{"compound": "Zr₃GeO₈", "space_group": "#121", "system": "Pt substituting for Zr (Pt_Zr) (4-fold site), 1 out of 12", "method": "HSE06", "ΔE_sub [eV]": 10.60}
{"compound": "Cd₄ZnSTe₄", "space_group": "#8", "system": "Bi substituting for Te (Bi_Te) (site 2 of 4), 1 out of 12", "method": "vdW-DF3-opt2", "remark": "doubtful: it includes the strain energy of another functional's geometry", "ΔE_sub [eV]": 1.71}
{"compound": "In₂Ga₂PSb₃", "space_group": "#38", "system": "Ge substituting for Ga (Ge_Ga) (next to 4 Sb), 1 out of 8", "method": "r²SCAN+SOC", "remark": "doubtful: it includes the strain energy of another functional's geometry", "ΔE_sub [eV]": 0.98}
{"compound": "CsRbZn₂P₂", "space_group": "#164", "system": "Ba substituting for Cs (Ba_Cs), 1 out of 4", "method": "HSE06", "remark": "doubtful: it includes the strain energy of another functional's geometry", "ΔE_sub [eV]": -0.14}
{"compound": "Hg5Zn2Se7", "space_group": "P1", "system": "As substituting for Se (site 2 of 4), 1 in 14", "method": "HSE06", "ΔE_sub [eV]": 1.72}
{"compound": "Y₂Cu₃Si", "space_group": "#25", "system": "In substituting for Si (In_Si), 1 out of 4", "method": "PBEsol", "ΔE_sub [eV]": 1.00}
{"compound": "Zr₄GaSi", "space_group": "#97", "system": "In substituting for Ga (In_Ga), 1 out of 4", "method": "LDA", "remark": "doubtful: it includes the strain energy of another functional's geometry", "ΔE_sub [eV]": 1.22}
{"compound": "YCu4Ga6", "space_group": "P-6m2", "system": "Al substituting for Ga (12-fold site), 1 in 18", "method": "PET-MAD-S 1.6 (machine-learned potential)", "ΔE_sub [eV]": -0.10}
{"compound": "V5Au", "space_group": "Cmmm", "system": "Pd substituting for Au, 1 in 4", "method": "r²SCAN", "ΔE_sub [eV]": -0.31}
{"compound": "Sn₃Ge₃Si₂", "space_group": "#6", "system": "As substituting for Sn (As_Sn) (next to 2 Ge, 1 Si and 1 Sn), 1 out of 12", "method": "MACE-MPA-0 (machine-learned potential)", "ΔE_sub [eV]": -0.12}
{"compound": "HfTi₂In", "space_group": "#123", "system": "Pb substituting for In (Pb_In), 1 out of 8", "method": "SevenNet-0 (machine-learned potential)", "ΔE_sub [eV]": 0.20}
{"compound": "Ba₃Mg₄Zn₄", "space_group": "#121", "system": "Sr substituting for Ba (Sr_Ba), 1 out of 9", "method": "vdW-DF-C09", "remark": "doubtful: it includes the strain energy of another functional's geometry", "ΔE_sub [eV]": -0.01}
{"compound": "BaCaZnSe₃", "space_group": "#63", "system": "Sr substituting for Ba (Sr_Ba), 1 out of 6", "method": "HSE06", "remark": "doubtful: it includes the strain energy of another functional's geometry", "ΔE_sub [eV]": 0.39}
{"compound": "copper metasilicate", "space_group": "#51", "system": "Ge substituting for O (Ge_O) (2-fold site), 1 out of 24", "method": "r²SCAN+rVV10", "remark": "not the ground state", "ΔE_sub [eV]": 7.46}
{"compound": "beta-magnesium molybdate", "space_group": "#12", "system": "Zn substituting for Mo (Zn_Mo) (site 2 of 2), 1 out of 4", "method": "r²SCAN+rVV10", "remark": "doubtful: it includes the strain energy of another functional's geometry", "ΔE_sub [eV]": 10.72}
{"compound": "YFe₂Ge₂", "space_group": "#139", "system": "Co substituting for Fe (Co_Fe), 1 out of 10", "method": "PBEsol", "ΔE_sub [eV]": -0.45}
{"compound": "Pb₇STe₆", "space_group": "#2", "system": "Na substituting for Pb (Na_Pb) (site 4 of 4), 1 out of 14", "method": "rMS-RPBEl", "remark": "doubtful: it includes the strain energy of another functional's geometry", "ΔE_sub [eV]": -0.61}
{"compound": "ZrTaC₂", "space_group": "#166", "system": "Hf substituting for Zr (Hf_Zr), 1 out of 8", "method": "r²SCAN+SOC", "remark": "doubtful: it includes the strain energy of another functional's geometry", "ΔE_sub [eV]": -0.15}
{"compound": "CdHg₃SeTe₃", "space_group": "#160", "system": "As substituting for Se (As_Se), 1 out of 4", "method": "LDA", "remark": "doubtful: it includes the strain energy of another functional's geometry", "ΔE_sub [eV]": 0.94}
{"compound": "chalcopyrite cadmium germanium phosphide", "space_group": "#122", "system": "As substituting for P (As_P), 1 out of 16", "method": "PET-OMat-S (machine-learned potential)", "ΔE_sub [eV]": 0.11}
{"compound": "Pt₃In₂", "space_group": "#194", "system": "Ru substituting for In (Ru_In) (site 3 of 3), 1 out of 16", "method": "r²SCAN", "ΔE_sub [eV]": 2.86}
{"compound": "potassium niobium oxide", "space_group": "#6", "system": "Rh substituting for Nb (Rh_Nb), 1 out of 6", "method": "PBEsol", "ΔE_sub [eV]": 8.44}
{"compound": "Cd₂Hg₂STe₃", "space_group": "#25", "system": "P substituting for Te (P_Te) (site 1 of 3), 1 out of 12", "method": "HSE06", "remark": "doubtful: it includes the strain energy of another functional's geometry", "ΔE_sub [eV]": 1.69}
{"compound": "VRh₆Al", "space_group": "#123", "system": "Cu substituting for Rh (Cu_Rh) (site 2 of 2), 1 out of 24", "method": "PET-OMat-S (machine-learned potential)", "ΔE_sub [eV]": 0.36}